1. BeHgZn₂Te₄ in P4̄m2: DFT-PBEsol bulk modulus 50 GPa
2. MnP-type NiSi in Pnma: rSCAN (remark: doubtful) density of states within about 0.2 eV of the Fermi level 0.234 states/eV per atom